[DFT-r2SCAN] HfZr2Au3Ag3Zn3 (Imm2): mean distance from Zr to its 8 nearest neighbours = 2.846 Å